- bare, unpassivated (001) surface of the C54 polymorph of TiSi₂, F atom (bonded to C) of intact adsorbed CF, coverage 0.64 per nm²: r2SCAN+rVV10 (remark: the thin slab distorts; the surface is metastable, as it has a lower form; at best metastable, as a reacted form is lower) F-C bond distance 1.40 Å, vertical position with respect to the top non-H surface atom prior to adsorption 2.3 Å
- fluorinated wurtzite ZnO(10-10), with 11.9 F per nm², F atom (in C5HF6O2; bonded to C; one of 6 alike) of reacted hexafluoroacetylacetone (enol) (split into C5HF6O2 (on Zn) and H (on O)), coverage 0.75 per nm²: r2SCAN+rVV10 (remark: the surface is metastable, as it has a lower form; other products may be lower) F-C bond distance 1.34 Å, vertical position with respect to the top non-H surface atom prior to adsorption 1.9 Å
- clean monoclinic HfO₂(001) surface, F atom (in C5HF6O2; bonded to C, and to Hf of the surface) of reacted hexafluoroacetylacetone (enol) (split into C5HF6O2 (on Hf and O) and H (on O)), coverage 0.95 per nm²: r2SCAN+rVV10 (remark: the surface is metastable, as it has a lower form; other products may be lower) F-C bond distance 1.41 Å, r(F_ads–Hf_surf) 2.43 Å, vertical position with respect to the top non-H surface atom prior to adsorption 0.7 Å